Crystal  System  Method  Remark  Harmonic wavenumber [cm-1]
Si (001) (2×1 phase, H-capped elsewhere)  band of the wag of SiH2 bonded to Cl and Ge (one mode per cell) at the reacting site after the step SiH2Cl2(g) → SiH2Cl* + Cl* (at the two atoms of one dimer (bare Si and bare Ge)), cell area 2.4 nm²  rev-vdW-DF2  the product may have lower forms  773